First-principles data

[rev-vdW-DF2] WCl₆ adsorbed on (112)-oriented, Si-terminated tetragonal WSi₂ after prior adsorption of 6.4 Cl atoms/nm², lateral cell area: 1.24 nm² (remark: the surface itself rearranges; it may split as it lands; a ligand has nearly left the adsorbed molecule; the layer has a lower arrangement that the search missed; may include a further rebuilding of the surface): shortest adsorbate-to-substrate Cl–Si bond distance = 2.21 angstrom, longest intra-adsorbate W-Cl bond length = 2.81 angstrom